First-principles data

InRhF₆ in #12 (at 300 K) was studied in r2SCAN+rVV10, where its lattice thermal conductivity (κ_l) along [100] equals 3.5 W/m·K, its lattice thermal conductivity along the b axis equals 1.1 W/m·K and its lattice thermal conductivity along the c axis equals 3.0 W/m·K.

Within r²SCAN, Ba₂MgH₆ in #164 (at 300 K) is found to have a κ_lat of 5.4 W/m·K, a lattice thermal conductivity κ_pure of isotopically pure material of 5.4 W/m·K, a lattice thermal conductivity of a polycrystal with 100 nm grains of 3.5 W/m·K, a phononic thermal diffusivity of 3.4 mm²/s, a volumetric specific heat at constant volume of 1.60 MJ/(m³ K) and a heat-capacity-weighted anharmonic phonon linewidth as a percentage of frequency of 3.3.

Mn3B7O13F in R3c (at 600 K) was studied in r2SCAN+U, where its κ_lat equals 4.8 W/m·K, its lattice thermal conductivity κ_pure of isotopically pure material equals 4.9 W/m·K, its lattice thermal conductivity of a polycrystal with 100 nm grains equals 3.6 W/m·K, its phononic thermal diffusivity equals 1.4 mm²/s, its volumetric specific heat at constant volume equals 3.52 MJ/(m³ K) and its heat-capacity-weighted anharmonic phonon linewidth as a percentage of frequency equals 2.0.

LaNiTeO6 in C2 (at 300 K) was studied in r2SCAN+U, where its κ_lat equals 6.2 W/m·K, its lattice thermal conductivity κ_pure of isotopically pure material equals 6.2 W/m·K, its lattice thermal conductivity of a polycrystal with 100 nm grains equals 4.5 W/m·K, its phononic thermal diffusivity equals 2.6 mm²/s, its volumetric specific heat at constant volume equals 2.37 MJ/(m³ K) and its heat-capacity-weighted anharmonic phonon linewidth as a percentage of frequency equals 1.5.

Within r2SCAN+U+rVV10, Co₃MnO₈ in #166 (at 600 K) is found to have a κ_lat of 48 W/m·K, a lattice thermal conductivity κ_pure of isotopically pure material of 48 W/m·K, a lattice thermal conductivity of a polycrystal with 100 nm grains of 30 W/m·K, a phononic thermal diffusivity of 13 mm²/s, a volumetric specific heat at constant volume of 3.70 MJ/(m³ K) and a heat-capacity-weighted anharmonic phonon linewidth as a percentage of frequency of 0.76.

Within r²SCAN, KLiSi₂O₅ in #4 (at 600 K) is found to have a lattice thermal conductivity (κ_l) along [100] of 0.99 W/m·K, a lattice thermal conductivity along the b axis of 2.2 W/m·K and a lattice thermal conductivity along the c axis of 2.0 W/m·K.

Within r2SCAN+U, Sr₆YMn(BO₃)₆ in #2 (at 300 K) is found to have a κ_lat of 1.9 W/m·K, a lattice thermal conductivity κ_pure of isotopically pure material of 1.9 W/m·K, a lattice thermal conductivity of a polycrystal with 100 nm grains of 1.6 W/m·K, a phononic thermal diffusivity of 0.84 mm²/s, a volumetric specific heat at constant volume of 2.29 MJ/(m³ K) and a heat-capacity-weighted anharmonic phonon linewidth as a percentage of frequency of 2.7.

Sr₁₀FeRu₄O₂₀ in #87 (at 300 K) was studied in r2SCAN+U, where its lattice thermal conductivity (κ_l) along [100] equals 3.4 W/m·K, its lattice thermal conductivity along the b axis equals 3.4 W/m·K and its lattice thermal conductivity along the c axis equals 3.1 W/m·K.

Within r2SCAN+rVV10, AgMg₂AlTe₄ in #121 (at 300 K) is found to have a lattice thermal conductivity (κ_l) along [100] of 2.8 W/m·K, a lattice thermal conductivity along the b axis of 2.8 W/m·K and a lattice thermal conductivity along the c axis of 2.7 W/m·K.

Within r2SCAN+rVV10, BaB₂Se₄ in #9 (at 600 K) is found to have a κ_lat of 0.52 W/m·K, a lattice thermal conductivity κ_pure of isotopically pure material of 0.54 W/m·K, a lattice thermal conductivity of a polycrystal with 100 nm grains of 0.48 W/m·K, a phononic thermal diffusivity of 0.32 mm²/s, a volumetric specific heat at constant volume of 1.62 MJ/(m³ K) and a heat-capacity-weighted anharmonic phonon linewidth as a percentage of frequency of 6.4.

MnAsSe₄ in #12 (at 600 K) was studied in r2SCAN+rVV10 (remark: metallic, and in good metals electrons carry most of the heat; the lattice part leaves out scattering by electrons, so may be too high), where its lattice thermal conductivity (κ_l) along [100] equals 0.88 W/m·K, its lattice thermal conductivity along the b axis equals 6.4 W/m·K and its lattice thermal conductivity along the c axis equals 6.6 W/m·K.

Within r²SCAN, trinickel phosphide (Ni₃P) in #82 (at 300 K) (remark: metallic, and in good metals electrons carry most of the heat; the lattice part leaves out scattering by electrons, so may be too high) is found to have a κ_lat of 2.9 W/m·K, a lattice thermal conductivity κ_pure of isotopically pure material of 2.9 W/m·K, a lattice thermal conductivity of a polycrystal with 100 nm grains of 2.3 W/m·K, a phononic thermal diffusivity of 0.84 mm²/s, a volumetric specific heat at constant volume of 3.48 MJ/(m³ K) and a heat-capacity-weighted anharmonic phonon linewidth as a percentage of frequency of 2.2.

Within r2SCAN+rVV10, As₂Te₅ in #12 (at 600 K) (remark: metallic, and in good metals electrons carry most of the heat; the lattice part leaves out scattering by electrons, so may be too high) is found to have a lattice thermal conductivity (κ_l) along [100] of 0.41 W/m·K, a lattice thermal conductivity along the b axis of 1.4 W/m·K and a lattice thermal conductivity along the c axis of 0.40 W/m·K.

Within r²SCAN, K₂LiBO₃ in #5 (at 300 K) is found to have a κ_lat of 0.96 W/m·K, a lattice thermal conductivity κ_pure of isotopically pure material of 0.97 W/m·K, a lattice thermal conductivity of a polycrystal with 100 nm grains of 0.90 W/m·K, a phononic thermal diffusivity of 0.43 mm²/s, a volumetric specific heat at constant volume of 2.21 MJ/(m³ K) and a heat-capacity-weighted anharmonic phonon linewidth as a percentage of frequency of 6.7.

Within r2SCAN+rVV10, Ba2OBr2 in Ibam (at 300 K) is found to have a lattice thermal conductivity (κ_l) along [100] of 1.0 W/m·K, a lattice thermal conductivity along the b axis of 0.75 W/m·K and a lattice thermal conductivity along the c axis of 1.7 W/m·K.

Within r²SCAN, Gd3BiO7 in Cmcm (at 300 K) is found to have a lattice thermal conductivity (κ_l) along [100] of 2.0 W/m·K, a lattice thermal conductivity along the b axis of 1.9 W/m·K and a lattice thermal conductivity along the c axis of 2.7 W/m·K.

Within r²SCAN, Hf₂ZrN₄ in #63 (at 300 K) is found to have a lattice thermal conductivity (κ_l) along [100] of 20 W/m·K, a lattice thermal conductivity along the b axis of 9.9 W/m·K and a lattice thermal conductivity along the c axis of 8.4 W/m·K.

Cu₂FeF₆ in #14 (at 300 K) was studied in r2SCAN+U, where its κ_lat equals 3.2 W/m·K, its lattice thermal conductivity κ_pure of isotopically pure material equals 3.2 W/m·K, its lattice thermal conductivity of a polycrystal with 100 nm grains equals 2.7 W/m·K, its phononic thermal diffusivity equals 1.1 mm²/s, its volumetric specific heat at constant volume equals 2.93 MJ/(m³ K) and its heat-capacity-weighted anharmonic phonon linewidth as a percentage of frequency equals 3.9.

Within r²SCAN, YScS₃ in #62 (at 600 K) is found to have a lattice thermal conductivity (κ_l) along [100] of 1.4 W/m·K, a lattice thermal conductivity along the b axis of 1.3 W/m·K and a lattice thermal conductivity along the c axis of 1.1 W/m·K.

Within r²SCAN, TaO2 in I41/a (at 300 K) is found to have a lattice thermal conductivity (κ_l) along [100] of 7.5 W/m·K, a lattice thermal conductivity along the b axis of 7.5 W/m·K and a lattice thermal conductivity along the c axis of 12 W/m·K.

Within r²SCAN, Cu₂Ti₃O₈ in #12 (at 300 K) is found to have a κ_lat of 2.9 W/m·K, a lattice thermal conductivity κ_pure of isotopically pure material of 3.0 W/m·K, a lattice thermal conductivity of a polycrystal with 100 nm grains of 2.5 W/m·K, a phononic thermal diffusivity of 1.0 mm²/s, a volumetric specific heat at constant volume of 2.90 MJ/(m³ K) and a heat-capacity-weighted anharmonic phonon linewidth as a percentage of frequency of 7.1.

Y2NiTiO6 in P21/c (at 300 K) was studied in r2SCAN+U, where its lattice thermal conductivity (κ_l) along [100] equals 5.3 W/m·K, its lattice thermal conductivity along the b axis equals 5.3 W/m·K and its lattice thermal conductivity along the c axis equals 5.2 W/m·K.

Within r²SCAN, ScSe₂ in #12 (at 600 K) is found to have a lattice thermal conductivity (κ_l) along [100] of 1.4 W/m·K, a lattice thermal conductivity along the b axis of 3.6 W/m·K and a lattice thermal conductivity along the c axis of 3.2 W/m·K.

potassium plumbate (K₂PbO₃) in #193 (at 300 K) was studied in r²SCAN, where its lattice thermal conductivity (κ_l) along [100] equals 4.2 W/m·K, its lattice thermal conductivity along the b axis equals 4.2 W/m·K and its lattice thermal conductivity along the c axis equals 2.5 W/m·K.